Calculated properties

formula; space group; case; theory; remark; formation energy E_f [eV]
ZnSiO3; #44; neutral Si vacancy (V_Si) (site 2 of 2), vs. pure elements, 30 atoms/cell; DFT (PBEsol); -; 12.62
ThCr2Si2-type KNi2Se2; I4/mmm; neutral Ni vacancy, 25-atom cell, from the pure elements; SCAN; doubtful: it includes the strain energy of another functional's geometry; 0.07
zinc-blende GaAs; F-43m; neutral Ga vacancy, 54-atom cell, As-rich; DFT (PBEsol); -; 2.41
B27 TiSi; -; neutral Si self-interstitial (Si_i), in the titanium-rich limit, using a cell of 32 atoms; DFT (PBE); -; 5.37
In3PAsSb; #44; neutral P vacancy (V_P), vs. pure elements, 30 atoms/cell; DFT (r2SCAN); -; 2.76
lutetium gallium oxide (Lu3GaO6); #148; neutral O vacancy (V_O) (site 1 of 2), vs. pure elements, 40 atoms/cell; DFT (r2SCAN); -; 6.24
ordered Ga0.75Al0.25N; #156; neutral interstitial Li atom (Li_i), in-plane strain: +3% biaxial, plane: (0001), cell size: 32 atoms, μi = μi(pure element); DFT (PBEsol); -; 2.29
FeSbO4; F222; neutral Fe interstitial, 36-atom cell, from the pure elements; DFT (r2SCAN); -; 1.09
hafnium niobium nitride (HfNbN2); #164; neutral Hf vacancy (V_Hf), vs. pure elements, 32 atoms/cell; revTPSS; doubtful: it includes the strain energy of another functional's geometry; 3.02
lanthanum yttrium oxide (LaYO3); #8; neutral La vacancy (V_La), in-plane strain: +4.5% biaxial, plane: (10-10), cell size: 30 atoms, μi = μi(pure element); DFT (PBE); -; 11.66
zirconium tin telluride (ZrSnTe4); -; neutral Sn vacancy (V_Sn) in a sheet, vs. pure elements, 36 atoms/cell; DFT (PBE); -; 1.30
titanium tungsten molybdenum carbide (TiWMoC2); #160; neutral interstitial H atom (H_i), vs. pure elements, 35 atoms/cell; DFT (PBEsol); -; -0.52
dhcp Al; #194; neutral interstitial N atom (N_i), vs. pure elements, 48 atoms/cell; DFT (r2SCAN); doubtful; -0.73
NbSSe; -; neutral Se vacancy in a sheet, 36-atom cell, from the pure elements; DFT (PBEsol); -; 1.55
CuAl2-type Zr2Rh; -; neutral Rh vacancy (V_Rh), in the rhodium-rich limit, using a cell of 24 atoms; DFT (PBEsol); -; 2.92
hexagonal close-packed Os; -; neutral vacancy (V_Os), in-plane strain: +1.5% biaxial, plane: (0001), cell size: 36 atoms, μi = μi(pure element); PET-OMat-S (machine-learned potential); -; 3.09
rutile GeO2; #136; neutral Ge vacancy (V_Ge), in the germanium-rich limit, using a cell of 48 atoms; DFT (r2SCAN); -; 12.76
BaSrGe2O6; P4/mmm; neutral Ge vacancy, 40-atom cell, from the pure elements; PET-MAD-S 1.6 (machine-learned potential); -; 8.90
aluminum gallium magnesium oxide (AlGaMgO4); #160; neutral O vacancy (V_O) (next to 3 Ga), vs. pure elements, 28 atoms/cell; RPBE+D3; doubtful: it includes the strain energy of another functional's geometry; 2.14
intermetallic KNa4Ba; #187; neutral Ba-on-Na antisite defect (Ba_Na) (site 3 of 3), vs. pure elements, 36 atoms/cell; PET-OMAD-S (machine-learned potential); -; 0.38
platinum selenide (PtSe2); -; neutral Pt-on-Se antisite defect (Pt_Se) in a sheet, in the platinum-rich limit, using a cell of 36 atoms; DFT (PBE); -; 1.35
ordered Hf0.2Ti0.8Se2; #164; neutral Ti vacancy (V_Ti) (site 1 of 2), vs. pure elements, 45 atoms/cell; PBE+D3(BJ); -; 5.91
hafnium zirconium titanium nitride (HfZrTiN3); #44; neutral Zr vacancy (V_Zr), vs. pure elements, 30 atoms/cell; DFT (PBEsol); -; 3.09
chalcopyrite ZnGeAs2; -; neutral Zn vacancy (V_Zn), vs. pure elements, 32 atoms/cell; r2SCAN+D3(BJ); doubtful: it includes the strain energy of another functional's geometry; 2.81
TiP-type HfP; -; neutral P-on-Hf antisite defect (P_Hf), in the hafnium-rich limit, using a cell of 32 atoms; DFT (r2SCAN); -; 7.00
zirconium aluminum boride (ZrAlB4); #47; neutral Zr vacancy (V_Zr), vs. pure elements, 24 atoms/cell; DFT (PBE); -; 3.42
Sn4S5TeSe2; #8; neutral S vacancy (V_S) (site 4 of 4), vs. pure elements, 24 atoms/cell; DFT (PBEsol); -; 1.36
cotunnite-type CaH2; Pnma; neutral H vacancy (11-fold site), 48-atom cell, H-rich; DFT-LDA; doubtful: it includes the strain energy of another functional's geometry; 1.44
In2CTe; R3m; neutral In vacancy (3-fold site), under -1% of biaxial strain in the (0001) plane (on the ordered crystal's own axes), 28-atom cell, from the pure elements; DFT (PBE); doubtful; 3.36
ordered Hf0.125Zr0.875N; #12; neutral Zr vacancy (V_Zr) (site 1 of 4), vs. pure elements, 32 atoms/cell; DFT (r2SCAN); doubtful; 2.18
Cd3Be3S5Se; #156; neutral Be vacancy (V_Be) (site 3 of 3), vs. pure elements, 36 atoms/cell; PET-OMat-S (machine-learned potential); -; 3.40
Ta2NbCN2; #1; neutral C vacancy (V_C), vs. pure elements, 36 atoms/cell; SevenNet-l3i5 (machine-learned potential); -; 1.29